First-principles data

[DFT (r2SCAN)] low-density amorphous structure of InGaZnO4 at 4.75 grams per cubic centimetre, O vacancy holding two H (charge +2) (remark: not checked against measurements; a learned potential made the glass; without the cell's charged background, about 0.2 eV higher per unit of positive charge; with the core hole its sign may differ; some sites include a lasting rearrangement of the glass): initial-state O 1s binding energy shift (averaged over non-hydroxyl O within 4 Å of the defect, relative to the same atoms in the defect-free structure, mean of 8 sites) = 0.26 eV, lowest of 8 per-site averages of the initial-state O 1s XPS binding energy shift for non-hydroxyl oxygen within 4 Å of the defect, with respect to the same atoms in its absence = 0.19 eV, initial-state ΔE_B(O 1s) (mean for non-hydroxyl O within 4 Å of the defect, referenced to the same atoms in the defect-free cell, highest of 8 sites) = 0.32 eV
[DFT (r2SCAN)] indium gallium oxide (amorphous, 3 In per 1 Ga), O atom (bonded to 2 In and 1 Ga; 3.67 Å from the defect) at interstitial H (charge +1; as a hydroxyl; nearest metals In at 2.5 Å, In at 2.7 Å, In at 2.7 Å, In at 2.9 Å and In at 3.0 Å) (remark: not checked against measurements; a learned potential made the glass; includes a lasting rearrangement of the glass; without the cell's charged background, about 0.2 eV higher per unit of positive charge; with the core hole its sign may differ): O 1s binding energy shift in the initial-state approximation, relative to the O mean in the pristine film = 0.07 eV, initial-state oxygen 1s core-electron binding energy minus that of the same atom without the defect = 0.18 eV
[DFT (r2SCAN)] amorphous 4:2:3 indium-gallium-zinc oxide, O atom (bonded to 4 In; to 3 In and 1 Zn without the defect; 3.96 Å from the defect) at an O vacancy holding two H (charge +2; as one H on metal and a hydroxyl; the missing O was bonded to 2 In and 2 Ga; nearest metals Ga at 1.8 Å, Ga at 2.2 Å, In at 2.4 Å, In at 2.5 Å and Zn at 3.5 Å) (remark: not checked against measurements; a learned potential made the glass; without the cell's charged background, about 0.2 eV higher per unit of positive charge; with the core hole its sign may differ): O 1s binding energy shift in the initial-state approximation, relative to the O mean in the pristine film = 0.00 eV, initial-state oxygen 1s core-electron binding energy minus that of the same atom without the defect = 0.34 eV
[DFT (r2SCAN)] amorphous 2:1:1 indium-gallium-zinc oxide, O atom (bonded to 4 In; 2.75 Å from the defect) at an O vacancy holding one H (charge -1; as H on metal; the missing O was bonded to 2 In and 2 Zn; nearest metals Zn at 1.5 Å, In at 2.1 Å, In at 2.2 Å, Zn at 2.4 Å and In at 3.4 Å) (remark: not checked against measurements; a learned potential made the glass; it may ionize in a larger cell; metals trap two of the electrons, and in HSE06 such forms are almost never as stable as charge +1; without the cell's charged background, about 0.2 eV higher per unit of positive charge; with the core hole its sign may differ): O 1s binding energy shift in the initial-state approximation, relative to the O mean in the pristine film = 0.11 eV, initial-state oxygen 1s core-electron binding energy minus that of the same atom without the defect = 0.13 eV
[DFT (r2SCAN)] amorphous 10:1:1 indium-gallium-zinc oxide, O atom (bonded to 4 In; to 3 In without the defect; 3.06 Å from the defect) at interstitial H (charge -1; as H on metal; nearest metals In at 1.8 Å, In at 2.0 Å, Ga at 3.2 Å, In at 3.3 Å and Zn at 3.5 Å) (remark: not checked against measurements; a learned potential made the glass; usually not the lowest form at this charge; without the cell's charged background, about 0.2 eV higher per unit of positive charge; with the core hole its sign may differ): O 1s binding energy shift in the initial-state approximation, relative to the O mean in the pristine film = -0.19 eV, initial-state oxygen 1s core-electron binding energy minus that of the same atom without the defect = -0.15 eV
[DFT (r2SCAN)] amorphous 4:1:1 indium-gallium-zinc oxide, O atom (bonded to 2 In, 1 Ga and 1 Zn; 2.83 Å from the defect) at interstitial H (charge -1; as a hydroxyl; nearest metals Zn at 2.3 Å, In at 2.5 Å, In at 2.6 Å, In at 2.6 Å and In at 2.8 Å) (remark: not checked against measurements; a learned potential made the glass; it may ionize in a larger cell; metals trap two of the electrons, and in HSE06 such forms are almost never as stable as charge +1; without the cell's charged background, about 0.2 eV higher per unit of positive charge; with the core hole its sign may differ): O 1s binding energy shift in the initial-state approximation, relative to the O mean in the pristine film = -0.06 eV, initial-state oxygen 1s core-electron binding energy minus that of the same atom without the defect = -0.20 eV
[DFT (r2SCAN)] amorphous 1:1:4 indium-gallium-zinc oxide, O atom (bonded to 1 Ga and 2 Zn; 2.07 Å from the defect) at interstitial H (charge +1; as a hydroxyl; nearest metals Zn at 2.5 Å, Zn at 2.5 Å, In at 2.6 Å, Zn at 2.7 Å and In at 2.7 Å) (remark: not checked against measurements; a learned potential made the glass; includes a lasting rearrangement of the glass; without the cell's charged background, about 0.2 eV higher per unit of positive charge; with the core hole its sign may differ): O 1s binding energy shift in the initial-state approximation, relative to the O mean in the pristine film = -0.13 eV, initial-state oxygen 1s core-electron binding energy minus that of the same atom without the defect = -0.01 eV
[DFT (r2SCAN)] amorphous 1:1:2 indium-gallium-zinc oxide, O atom (of a hydroxyl; neighbours Zn at 2.14 Å (which has 5 O), In at 2.18 Å (6 O), In at 2.37 Å (6 O); H at 0.967 Å; 0.97 Å from the defect) at interstitial H (charge +1; as a hydroxyl; nearest metals Zn at 2.5 Å, Zn at 2.6 Å, In at 2.7 Å, In at 2.8 Å and Ga at 2.9 Å) (remark: not checked against measurements; a learned potential made the glass; includes a lasting rearrangement of the glass; without the cell's charged background, about 0.2 eV higher per unit of positive charge; with the core hole its sign may differ): O 1s binding energy shift in the initial-state approximation, relative to the O mean in the pristine film = 0.96 eV, initial-state oxygen 1s core-electron binding energy minus that of the same atom without the defect = 1.12 eV
[DFT (r2SCAN)] indium gallium oxide (amorphous, 1 In per 1 Ga), O atom (bonded to 2 In and 2 Ga; 3.43 Å from the defect) at interstitial H (charge +1; as a hydroxyl; nearest metals In at 2.6 Å, Ga at 2.8 Å, In at 2.8 Å, Ga at 3.0 Å and Ga at 3.0 Å) (remark: not checked against measurements; a learned potential made the glass; without the cell's charged background, about 0.2 eV higher per unit of positive charge; with the core hole its sign may differ): O 1s binding energy shift in the initial-state approximation, relative to the O mean in the pristine film = 0.41 eV, initial-state oxygen 1s core-electron binding energy minus that of the same atom without the defect = 0.60 eV
[DFT (r2SCAN)] amorphous 5:1:3 indium-gallium-zinc oxide, O atom (bonded to 3 In; to 2 In and 1 Ga without the defect; 2.79 Å from the defect) at an O vacancy holding one H (charge -1; as H on metal; the missing O was bonded to 3 In and 1 Zn; nearest metals In at 1.7 Å, Zn at 2.1 Å, In at 2.5 Å, In at 2.6 Å and In at 3.4 Å) (remark: not checked against measurements; a learned potential made the glass; it may ionize in a larger cell; metals trap two of the electrons, and in HSE06 such forms are almost never as stable as charge +1; without the cell's charged background, about 0.2 eV higher per unit of positive charge; with the core hole its sign may differ): O 1s binding energy shift in the initial-state approximation, relative to the O mean in the pristine film = -0.41 eV, initial-state oxygen 1s core-electron binding energy minus that of the same atom without the defect = -0.25 eV
[DFT (r2SCAN)] indium zinc oxide (amorphous, 1 In per 2 Zn), O atom (bonded to 3 In and 1 Zn; 3.97 Å from the defect) at interstitial H (charge -1; as H on metal; nearest metals Zn at 1.6 Å, In at 2.3 Å, In at 2.5 Å, Zn at 2.8 Å and In at 3.1 Å) (remark: not checked against measurements; a learned potential made the glass; the structure isn't a minimum in HSE06; usually not the lowest form at this charge; includes a lasting rearrangement of the glass; without the cell's charged background, about 0.2 eV higher per unit of positive charge; with the core hole its sign may differ): O 1s binding energy shift in the initial-state approximation, relative to the O mean in the pristine film = -0.36 eV, initial-state oxygen 1s core-electron binding energy minus that of the same atom without the defect = -0.30 eV
[DFT (r2SCAN)] amorphous 3:1:1 indium-gallium-zinc oxide, O atom (bonded to 1 In, 1 Ga and 1 Zn; 2.43 Å from the defect) at interstitial H (charge -1; as a hydroxyl; nearest metals Zn at 2.3 Å, Zn at 2.5 Å, In at 2.5 Å, In at 2.8 Å and Ga at 3.0 Å) (remark: not checked against measurements; a learned potential made the glass; metals trap two of the electrons, and in HSE06 such forms are almost never as stable as charge +1; includes a lasting rearrangement of the glass; without the cell's charged background, about 0.2 eV higher per unit of positive charge; with the core hole its sign may differ): O 1s binding energy shift in the initial-state approximation, relative to the O mean in the pristine film = -0.35 eV, initial-state oxygen 1s core-electron binding energy minus that of the same atom without the defect = -0.04 eV
[DFT (r2SCAN)] amorphous 5:1:6 indium-gallium-zinc oxide, O atom (bonded to 2 In and 2 Zn; 3.64 Å from the defect) (the higher in shift of 2 such) at an O vacancy holding one H (charge -1; as H on metal; the missing O was bonded to 1 In, 1 Ga and 1 Zn; nearest metals In at 1.7 Å, In at 2.0 Å, In at 2.3 Å, Zn at 2.3 Å and Zn at 3.7 Å) (remark: not checked against measurements; a learned potential made the glass; the structure isn't a minimum in HSE06; metals trap two of the electrons, and in HSE06 such forms are almost never as stable as charge +1; without the cell's charged background, about 0.2 eV higher per unit of positive charge; with the core hole its sign may differ): O 1s binding energy shift in the initial-state approximation, relative to the O mean in the pristine film = 0.54 eV, initial-state oxygen 1s core-electron binding energy minus that of the same atom without the defect = 0.14 eV
[DFT (r2SCAN)] amorphous In-Zn oxide (In:Zn = 2:1), O atom (neighbours In at 2.11 Å (which has 4 O), In at 2.16 Å (6 O), In at 2.17 Å (5 O), In at 2.33 Å (6 O); 2.71 Å from the defect) at interstitial H (charge -1; as H on metal; nearest metals In at 1.8 Å, In at 2.1 Å, In at 2.7 Å, Zn at 3.1 Å and Zn at 3.4 Å) (remark: not checked against measurements; a learned potential made the glass; usually not the lowest form at this charge; without the cell's charged background, about 0.2 eV higher per unit of positive charge; with the core hole its sign may differ): O 1s binding energy shift in the initial-state approximation, relative to the O mean in the pristine film = 0.16 eV, initial-state oxygen 1s core-electron binding energy minus that of the same atom without the defect = -0.32 eV
[DFT (r2SCAN)] indium zinc oxide (amorphous, 1 In per 1 Zn), O atom (bonded to 1 In and 3 Zn; 3.94 Å from the defect) at an O vacancy holding two H (charge 0; as two H on metals; the missing O was bonded to 4 In; nearest metals In at 2.1 Å, In at 2.2 Å, In at 2.2 Å, In at 2.3 Å and Zn at 3.5 Å) (remark: not checked against measurements; a learned potential made the glass; with the core hole its sign may differ): O 1s binding energy shift in the initial-state approximation, relative to the O mean in the pristine film = 0.26 eV, initial-state oxygen 1s core-electron binding energy minus that of the same atom without the defect = 0.03 eV
[DFT (r2SCAN)] indium gallium oxide (amorphous, 1 In per 2 Ga), O atom (bonded to 2 In and 2 Ga; 3.91 Å from the defect) at an O vacancy holding one H (charge +1; as H on metal; the missing O was bonded to 1 In and 2 Ga; nearest metals Ga at 1.9 Å, Ga at 2.0 Å, In at 2.3 Å, In at 3.3 Å and Ga at 3.5 Å) (remark: not checked against measurements; a learned potential made the glass; without the cell's charged background, about 0.2 eV higher per unit of positive charge; with the core hole its sign may differ): O 1s binding energy shift in the initial-state approximation, relative to the O mean in the pristine film = -0.25 eV, initial-state oxygen 1s core-electron binding energy minus that of the same atom without the defect = 0.15 eV
[DFT (r2SCAN)] amorphous Ga2O3, O atom (bonded to 3 Ga; 2.64 Å from the defect) at interstitial H (charge +1; as a hydroxyl; nearest metals Ga at 2.4 Å, Ga at 2.4 Å, Ga at 2.7 Å, Ga at 2.7 Å and Ga at 2.7 Å) (remark: not checked against measurements; a learned potential made the glass; without the cell's charged background, about 0.2 eV higher per unit of positive charge; with the core hole its sign may differ): O 1s binding energy shift in the initial-state approximation, relative to the O mean in the pristine film = 0.42 eV, initial-state oxygen 1s core-electron binding energy minus that of the same atom without the defect = 0.21 eV
[DFT (r2SCAN)] indium zinc oxide (amorphous, 5 In per 1 Zn), O atom (bonded to 2 In and 2 Zn; 3.16 Å from the defect) at an O vacancy holding one H (charge -1; as H on metal; the missing O was bonded to 3 In; nearest metals In at 1.9 Å, In at 2.0 Å, In at 2.4 Å, In at 2.7 Å and Zn at 4.0 Å) (remark: not checked against measurements; a learned potential made the glass; the structure isn't a minimum in HSE06; it may ionize in a larger cell; metals trap two of the electrons, and in HSE06 such forms are almost never as stable as charge +1; without the cell's charged background, about 0.2 eV higher per unit of positive charge; with the core hole its sign may differ): O 1s binding energy shift in the initial-state approximation, relative to the O mean in the pristine film = 0.15 eV, initial-state oxygen 1s core-electron binding energy minus that of the same atom without the defect = -0.06 eV
[DFT (r2SCAN)] indium gallium oxide (amorphous, 1 In per 5 Ga), O atom (of a hydroxyl; neighbours Ga at 1.83 Å (which has 4 O), Ga at 2.07 Å (5 O); H at 0.983 Å; 0.98 Å from the defect) at interstitial H (charge +1; as a hydroxyl; nearest metals Ga at 2.3 Å, Ga at 2.6 Å, Ga at 2.6 Å, Ga at 2.7 Å and Ga at 2.9 Å) (remark: not checked against measurements; a learned potential made the glass; without the cell's charged background, about 0.2 eV higher per unit of positive charge; with the core hole its sign may differ): O 1s binding energy shift in the initial-state approximation, relative to the O mean in the pristine film = 0.38 eV, initial-state oxygen 1s core-electron binding energy minus that of the same atom without the defect = 1.08 eV
[DFT (r2SCAN)] indium zinc oxide (amorphous, 1 In per 3 Zn), O atom (bonded to 1 In and 3 Zn; 3.94 Å from the defect) at interstitial H (charge +1; as a hydroxyl; nearest metals Zn at 2.3 Å, Zn at 2.4 Å, Zn at 2.4 Å, Zn at 2.6 Å and Zn at 2.6 Å) (remark: not checked against measurements; a learned potential made the glass; without the cell's charged background, about 0.2 eV higher per unit of positive charge; with the core hole its sign may differ): O 1s binding energy shift in the initial-state approximation, relative to the O mean in the pristine film = 0.33 eV, initial-state oxygen 1s core-electron binding energy minus that of the same atom without the defect = 0.40 eV
[DFT (r2SCAN)] amorphous 1:2:1 indium-gallium-zinc oxide, O atom (bonded to 1 In and 2 Ga; 3.78 Å from the defect) at an O vacancy holding two H (charge +2; as one H on metal and a hydroxyl; the missing O was bonded to 2 In, 1 Ga and 1 Zn; nearest metals Zn at 2.0 Å, Ga at 2.1 Å, In at 2.5 Å, In at 2.9 Å and Ga at 3.2 Å) (remark: not checked against measurements; a learned potential made the glass; without the cell's charged background, about 0.2 eV higher per unit of positive charge; with the core hole its sign may differ): O 1s binding energy shift in the initial-state approximation, relative to the O mean in the pristine film = 0.09 eV, initial-state oxygen 1s core-electron binding energy minus that of the same atom without the defect = 0.31 eV
[DFT (r2SCAN)] am-In2O3, O atom (bonded to 4 In; 3.50 Å from the defect) at interstitial H (charge -1; as a hydroxyl; nearest metals In at 2.6 Å, In at 2.7 Å, In at 3.0 Å, In at 3.1 Å and In at 3.2 Å) (remark: not checked against measurements; a learned potential made the glass; it may ionize in a larger cell; metals trap two of the electrons, and in HSE06 such forms are almost never as stable as charge +1; includes a lasting rearrangement of the glass; without the cell's charged background, about 0.2 eV higher per unit of positive charge; with the core hole its sign may differ): O 1s binding energy shift in the initial-state approximation, relative to the O mean in the pristine film = 0.28 eV, initial-state oxygen 1s core-electron binding energy minus that of the same atom without the defect = -0.05 eV
[DFT (r2SCAN)] amorphous 2:3:1 indium-gallium-zinc oxide, O atom (bonded to 3 Ga and 1 Zn; 3.50 Å from the defect) at an O vacancy (charge 0; the missing O was bonded to 1 In and 2 Ga; nearest metals Ga at 1.5 Å, Ga at 1.5 Å, In at 2.3 Å, Ga at 2.7 Å and Ga at 3.5 Å) (remark: not checked against measurements; a learned potential made the glass; with the core hole its sign may differ): O 1s binding energy shift in the initial-state approximation, relative to the O mean in the pristine film = 0.24 eV, initial-state oxygen 1s core-electron binding energy minus that of the same atom without the defect = -0.15 eV
[DFT (r2SCAN)] amorphous 2:1:2 indium-gallium-zinc oxide, O atom (bonded to 2 In, 1 Ga and 1 Zn; 3.54 Å from the defect) at an O vacancy holding two H (charge +2; as one H on metal and a hydroxyl; the missing O was bonded to 2 In and 2 Zn; nearest metals In at 2.2 Å, In at 2.6 Å, Zn at 2.7 Å, Zn at 3.0 Å and In at 3.8 Å) (remark: not checked against measurements; a learned potential made the glass; the structure isn't a minimum in HSE06; without the cell's charged background, about 0.2 eV higher per unit of positive charge; with the core hole its sign may differ): O 1s binding energy shift in the initial-state approximation, relative to the O mean in the pristine film = 0.17 eV, initial-state oxygen 1s core-electron binding energy minus that of the same atom without the defect = -0.08 eV